When the reaction MoO2(acac)2* → MoO2(acac)* + acac* on Mo(321) precovered with 5.4 CH3 per nm² (1.67 nm² cell, acac: acetylacetonate) is calculated with rev-vdW-DF2 (remark: this method missed its lab check on clean surfaces' barriers; the layer rearranges into a higher form than its reference, and a lower one may exist; the barrier may be far too high, as the path may not begin at the reactant's lowest pose; the search may have missed a lower arrangement of the layer; DFT didn't follow the whole path), the activation energy from the adsorbed reactant is 1.39 eV.